wurtzite-type Ga0.75Sc0.25N with aluminum substituted on 25% of the cation sites, zero stress, one Ga24Sc12Al12N48 special quasirandom structure (SQS) by r2SCAN+rVV10 (remark: the same calculation in HSE06 missed its lab check) → theoretical band gap (counting any defect levels) 3.32 eV
wurtzite-type GaN with boron substituted on 16.7% of the cation sites, (0001) film, 0% biaxial strain, one Ga40B8N48 SQS by GGA-PBEsol (remark: the same calculation in HSE06 missed its lab check) → theoretical band gap (counting any defect levels) 2.28 eV
P42/nmc-phase ZrO2 whose cation sites are 6.25% Y and whose O sites are 1.56% vacant, the vacancies compensating the dopant, epitaxially strained to the (111) plane of the polar phase at +2% biaxial strain, in its own lowest-energy orientation, single Zr30Y2O63 SQS by r2SCAN+rVV10 (remark: not checked against measurements; the tetragonal cell is distorted, and is tetragonal only on average) → theoretical band gap (counting any defect levels) 4.49 eV
vacancy-compensated Sr-doped Pca2₁ HfO2, Sr on 3.12% of cation sites and vacancies on 1.56% of O sites, (001) film under +1% biaxial strain, one quasirandom Hf31SrO63 supercell, lowest of the unconstrained polarization-reversal paths found, 32 f.u. reversed by HSE06 on r2SCAN+rVV10 geometries → theoretical band gap (at the transition state) 5.18 eV
wurtzite-type Al0.75Sc0.25N with indium substituted on 16.7% of the cation sites, σ = 0, Al28Sc12In8N48 SQS (one configuration), lowest path found for P reversal of 48 f.u., no constraint on the path by HSE06 on r2SCAN+rVV10 geometries → theoretical band gap (at the transition state) 3.67 eV
Li and Hf co-doped wurtzite AlN (2.08% and 4.17% of cation sites, respectively), zero stress, one Al45Hf2LiN48 special quasirandom structure (SQS) by r2SCAN+rVV10 (remark: the same calculation in HSE06 missed its lab check) → theoretical band gap (counting any defect levels) 3.78 eV
polar o-ZrO2 with 6.25% of the cations replaced by Ge, (111) film under +1% biaxial strain, one quasirandom Zr30Ge2O64 supercell, lowest of the unconstrained polarization-reversal paths found, 32 f.u. reversed by HSE06 on r2SCAN+rVV10 geometries → theoretical band gap (at the transition state) 5.67 eV
O-deficient, Ho-doped monoclinic Hf0.5Zr0.5O2 (P21/c), 6.25% of cation sites holding Ho and 1.56% of O sites empty for charge neutrality, zero stress, one Hf15Zr15Ho2O63 special quasirandom structure (SQS) by HSE (remark: not checked against measurements; 4f levels left out) → theoretical band gap (counting any defect levels) 5.33 eV
antipolar orthorhombic (Pbca) Hf0.5Zr0.5O2 with Si on 6.25% of the cation sites, clamped to the polar phase's (111) plane at -3% biaxial strain, in its own lowest orientation, one quasi-random Hf15Zr15Si2O64 cell by HSE06 on r2SCAN+rVV10 geometries (remark: not checked against measurements) → theoretical band gap (counting any defect levels) 5.32 eV
Ruddlesden-Popper-type Sr3Ti2O7 with hafnium substituting for 2 of the titanium atoms in 2 formula units, lowest arrangement found, stress-free, space group Cc by HSE06 on r2SCAN+rVV10 geometries (remark: not checked against measurements) → theoretical band gap 3.73 eV
wurtzite AlN with Zn on 4.17% of the cation sites and O on 4.17% of the anion sites, stress-free, one quasi-random Al46Zn2N46O2 cell by r2SCAN+rVV10 (remark: the same calculation in HSE06 missed its lab check) → theoretical band gap (counting any defect levels) 4.38 eV
perovskite phase of SrTiO3, C2/m film in (111) orientation, strained -3% along both in-plane directions by GGA-PBEsol (remark: not checked against measurements) → theoretical band gap 1.98 eV
monoclinic (P21/c) HfO2 with Ti on 6.25% of the cation sites, stress-free, one quasi-random Hf30Ti2O64 cell by HSE06 on r2SCAN+rVV10 geometries (remark: not checked against measurements) → theoretical band gap (counting any defect levels) 4.62 eV
vacancy-compensated Y-doped Pca2₁ Hf0.5Zr0.5O2, Y on 12.5% of cation sites and vacancies on 3.12% of O sites, (001) film, -2% biaxial strain, one Hf14Zr14Y4O62 SQS by HSE06 on r2SCAN+rVV10 geometries (remark: not checked against measurements) → theoretical band gap (counting any defect levels) 5.40 eV
Al-doped rutile TiO2 with 2 Al replacing Ti and 1 O vacancy per 16 formula units, lowest arrangement found, (101) film strained 50% of the way to the lattice of MoO2, space group P1 by DD-PBE0 on r2SCAN+rVV10 geometries (remark: not checked against measurements; the rutile cell can't hold a distortion that may lower it; for one orientation of the dopants) → theoretical band gap 3.46 eV
antipolar orthorhombic (Pbca) HfO2 with Er on 18.8% of the cation sites and compensating vacancies on 4.69% of the O sites, stress-free, one quasi-random Hf26Er6O61 cell by HSE06 on r2SCAN+rVV10 geometries (remark: not checked against measurements; a more distorted form of the stress-free antipolar phase is lower; 4f levels left out) → theoretical band gap (counting any defect levels) 5.57 eV